First-principles data

SrNiGaGe$_{2}$ (I4mm) by BEEF-vdW -> D(E) averaged from about 0.2 eV below to about 0.2 eV above E$_{F}$ 0.339 states/eV per atom
Cd$_{3}$S$_{2}$Te (Cmc2$_{1}$) by r2SCAN -> ΔE$_{f}$ -0.72 eV atom⁻¹
Sc$_{2}$Se$_{3}$ (scandium(III) selenide) (Immm) by HSE06 -> calculated band-gap energy 1.46 eV; vs measured: Sc2Se3 (Fddd): band gap 2.13 eV
Cs$_{2}$BiF$_{6}$ (P$\bar{3}$m1) by PBEsol -> c$_{44}$ 10.40 GPa, ν$_{H}$ 0.305, aggregate compressional wave velocity V$_{P}$ 2.499 km/s, polycrystalline transverse sound velocity 1.323 km/s, θ$_{D}$^el 161.4 K
Pd2MgCu3 (P4/mmm), on the lattice of Pd2AgCu3 by PET-OMAD-S (machine-learned potential) -> lowest zone-center optical phonon frequency (negative if imaginary) 103.7 cm⁻¹
RbBa$_{2}$SbO (P4/mmm) by LDA (remark: doubtful: the gap is so narrow that the bands may be crossed or inverted) -> calculated minimum direct band gap 0.084 eV
CsYSnCl$_{6}$ (P312), ε$_{biax}$ = -2.25% in the (0001) plane by PET-OMAD-S (machine-learned potential) -> volume per atom 36.2 Å^3/atom
ZrNbAlC (P$\bar{6}$m2) by SCAN+rVV10 (remark: doubtful: it includes the strain energy of another functional's geometry) -> relative energy E$_{rel}$ (reference: P63mc structure) 5.67 meV per atom
La6MnZnN2 (I4/mmm), -2.4% biaxial strain in the (110) plane by HSE06 (remark: doubtful) -> volume per atom 24.8 Å^3/atom
La$_{2}$PdIrMg$_{4}$ (Amm2), lattice parameters set to La$_{2}$PdIrIn$_{4}$ values by r2SCAN -> lowest zone-center optical phonon frequency (negative if imaginary) 60.10 cm⁻¹
Hf3Ti6CN2 (C2/m) by r2SCAN+D3(BJ)-ATM+SOC -> ΔE$_{f}$ -0.95 eV atom⁻¹
GeSc$_{2}$Se$_{4}$ (R3m) by vdW-DF3-opt1 (remark: doubtful: it includes the strain energy of another functional's geometry) -> ΔE$_{f}$ -1.27 eV atom⁻¹